Simulation summary

## hafnium cobalt silicide HfCoSi2 in Cmcm
r2SCAN meta-GGA results
formation energy: -0.60 eV/atom